Calculated properties

Eu2BiSb2 in Immm by r²SCAN -> magnetic moment per atom 2.74 μ_B/atom
tetragonal BaMnGe in P4/nmm, -2% (100) biaxial strain by r²SCAN -> magnetic moment per atom 1.35 μ_B/atom
trigonal VMn3Ga2C2 in P3m1 by DFT-LDA -> magnetic moment per atom 0.66 μ_B/atom
rhombohedral ZnLa2VO6 in R-3 by HSE -> magnetic moment per atom 0.10 μ_B/atom
tetragonal FeNi5Ga2 in I4/mmm by DFT-LDA -> magnetic moment per atom 0.47 μ_B/atom
monoclinic SrGdO4 in Cm by LDA+U (remark: doubtful: the cells may be in different spin or electronic states, so their differences needn't come from the stated change) -> magnetic moment per atom 1.00 μ_B/atom
HfRhCo4 in F-43m, on the lattice of NbRhCo4 by r²SCAN -> magnetic moment per atom 1.16 μ_B/atom
trigonal SrMn2Bi2 in P-3m1, fixed CaMn2Bi2 cell by HISS -> magnetic moment per atom 2.00 μ_B/atom
trigonal Sr2CoZnO2Se2 in P3m1 by LC-ωPBE (remark: not the ground state) -> magnetic moment per atom 0.38 μ_B/atom
cubic MgMoRuIr in F-43m, fixed MgTaRuIr cell by mTASK -> magnetic moment per atom 0.23 μ_B/atom
tetragonal Cu2FeBr4 in I-42m by HSE -> magnetic moment per atom 0.00 μ_B/atom
monoclinic Cu3AuF8 in C2/m by HSE06+D3(BJ) (remark: not the ground state) -> magnetic moment per atom 0.17 μ_B/atom
TiF3 in Pm-3m by r²SCAN -> magnetic moment per atom 0.25 μ_B/atom
tetragonal Fe6Ga2C in P4/mmm by r²SCAN -> magnetic moment per atom 1.54 μ_B/atom
triclinic CuV2O6 in P-1, +0.5% [001] uniaxial strain by r2SCAN+rVV10 -> magnetic moment per atom 0.11 μ_B/atom
Cu3Au-type Mn3Ge, +1% (001) biaxial strain by optB86b-vdW -> magnetic moment per atom 1.27 μ_B/atom [measured: unstrained Mn3Ge (D0_22, I4/mmm): saturation moment per atom = 0.23 μB (298 K, composition Mn3.4Ge)]
pyrochlore Lu2V2O7, +2.4% [110] uniaxial strain by BLYP -> magnetic moment per atom 0.18 μ_B/atom [measured: unstrained Lu2V2O7 (pyrochlore, Fd-3m): saturation moment per atom = 0.169 μB (4.2 K)]
cubic MnRuNiAl in F-43m, +2.25% [001] uniaxial strain by HSE -> magnetic moment per atom 1.14 μ_B/atom
MnCo5 in P-62m by optB88-vdW (remark: doubtful) -> magnetic moment per atom 0.49 μ_B/atom
orthorhombic MnLi5 in Cmmm, fixed MnPt5 cell by r2SCAN+rVV10 -> magnetic moment per atom 0.67 μ_B/atom
rhombohedral CrSe2 in R-3m by HSE -> magnetic moment per atom 0.79 μ_B/atom
rhombohedral V3Mo3Ni2 in R32 by OFR2 -> magnetic moment per atom 0.17 μ_B/atom
CsCl-type CoSi in Pm-3m by MS-B86bl -> magnetic moment per atom 0.45 μ_B/atom
orthorhombic FeCoNi4 in Pmm2 by GGA-PBEsol -> magnetic moment per atom 1.11 μ_B/atom
Mn2Ge in P63/mmc, +1% biaxial strain in the (0001) plane, other dimensions held by r2SCAN+rVV10 -> magnetic moment per atom 2.16 μ_B/atom
A15 Fe, +1.2% (001) biaxial strain by mTASK -> magnetic moment per atom 2.87 μ_B/atom [measured: unstrained Fe (Im-3m): saturation moment per atom = 2.21 μB (total moment, spin plus orbital)]
tetragonal Fe8Al in I4/mmm by DFT-LDA -> magnetic moment per atom 1.79 μ_B/atom
orthorhombic Ni3IrCo4 in C222 by GGA-PBEsol (remark: doubtful: it relaxed to a cell whose proportions differ from the given one's by over 8%) -> magnetic moment per atom 1.09 μ_B/atom
NiPtF6 in R-3, +1.5% biaxial strain in the (10-10) plane by PBEsol+U -> magnetic moment per atom 0.25 μ_B/atom [measured: unstrained NiPtF6 (LiSbF6 type, R-3): saturation moment per atom = 0.136 μB (4.2 K, magnetization vs 1/H)]
tetragonal MgTaCo2 in P4/mmm, +1.6% (001) biaxial strain by HSE -> magnetic moment per atom 0.53 μ_B/atom
FePdRhGe in F-43m by PBEsol+SOC -> magnetic moment per atom 0.81 μ_B/atom
cubic ScFe in Pm-3m by DFT-LDA -> magnetic moment per atom 0.27 μ_B/atom